DFT results

Crystal & Case & Functional & Remark & Result \\
\hline
non-crystalline In–Ga–Zn oxide with [In]:[Ga]:[Zn] = 3:1:2 & O atom (bonded to 1 In and 3 Zn; 2.83 Å from the defect) at interstitial H (charge -1; as a hydroxyl; nearest metals Zn at 2.3 Å, Zn at 2.5 Å, In at 2.8 Å, In at 2.8 Å and Zn at 2.9 Å) & DFT (r2SCAN) & such values missed their lab check; a learned potential made the glass; it may ionize in a larger cell; metals trap two of the electrons, and in HSE06 such forms are almost never as stable as charge +1 & NQCC C_Q for ¹⁷O 1.81 MHz; quadrupole asymmetry parameter η 0.56 \\
gaseous PbBr3⁺ & singlet, rearranged, cation of: lead tribromide & ωB97X-D3(BJ) & - & zero-point vibrational energy 0.055 eV \\